Calculated properties

* the reaction HCOOH* → COOH* + H* on Mo(111): harmonic transition-state theory on RPBE//rev-vdW-DF2 decadic logarithm of the forward rate coefficient in s⁻¹ at 200 °C 9.5, decadic logarithm of the forward rate coefficient in s⁻¹ at 300 °C 10.1, decadic logarithm of the forward rate coefficient in s⁻¹ at 400 °C 10.5, log10(k_rev/s⁻¹) at 300 °C, per site at unit coverages 5.8, base-10 logarithm of the reactive sticking coefficient at 300 °C -0.1
* elementary step CCH2CH2CH(O)CHC* + * → CCH2CHCH(O)CHC* + H* on Ru(0001): harmonic transition-state theory on RPBE//rev-vdW-DF2 decadic logarithm of the forward rate coefficient in s⁻¹ at 200 °C 3.0, decadic logarithm of the forward rate coefficient in s⁻¹ at 300 °C 4.9, decadic logarithm of the forward rate coefficient in s⁻¹ at 400 °C 6.2, log10(k_rev/s⁻¹) at 300 °C, per site at unit coverages 7.3